a-HfO2 with a surface OH coverage of 6.7 per nm², acetone adsorbed, 1.19 nm² cell; optB88-vdW//r2SCAN+rVV10 (remark: not checked against measurements; one patch of a glass that a learned potential made); molecular adsorption energy (negative if bound): -1.08 eV
clean TiN(100) surface, reaction [C7H8N]* + MoO2Cl2 → Cl* + [C7H8N]MoO2Cl at a full inhibitor layer of p-toluidine (bound by toluidine → C7H8N* + ½ H2; 5.6 per nm²), 1.78 nm² cell, gas at 10 Pa; transition-state theory on rev-vdW-DF2//r2SCAN+rVV10 (remark: not checked against measurements; from a constrained structure, not a true saddle; other bonds change too; the final products' energy is unknown; the top may be a constrained point on the way into the layer; with estimated vibrations); log10 of the net rate per site in s⁻¹, ignoring competing reactions (250 °C): -49.0; log10 of the net rate per site in s⁻¹, ignoring competing reactions (400 °C): -38.5; log10 of the net rate per site in s⁻¹, ignoring competing reactions (550 °C): -31.8